First-principles data

r2SCAN+rVV10 run on amorphous Si3N4 with surface densities of 4.3 NH2 and 4.3 NH per nm², dimethylbis(methylcyclopentadienyl)hafnium adsorbed, 2.33 nm² of surface per supercell (remark: one patch of a glass that a learned potential made; the slab has a lower form) finished: change in the cell's dipole moment on adsorption (positive if its positive end points outward) = -0.26 e Å, zero-point correction to the adsorption energy = 0.02 eV, harmonic entropy of adsorption (250 °C, 1 bar) = -191 J/(mol K)
r2SCAN+rVV10 run on TiN (100), bare, Si2Cl6 adsorbed, 1.16 nm² of surface per supercell (remark: the adsorbed molecule has a nearly broken bond) finished: change in the cell's dipole moment on adsorption (positive if its positive end points outward) = -1.29 e Å, change in work function on adsorption = 1.95 eV, zero-point correction to the adsorption energy = -0.04 eV, harmonic entropy of adsorption (250 °C, 1 bar) = -188 J/(mol K)